Computed values

Compound, Case, Functional, Remark, Quadrupole coupling C_Q of ¹¹⁵In [MHz]
a-InGaZnO₄ at a low density of 4.75 g/cm³, "In atom (bonded to 5 O at 2.03 to 2.30 Å), defect-free, quenched sample 1", r2SCAN with semicore states, "such values missed their lab check, which had only other elements; a learned potential made the glass", -334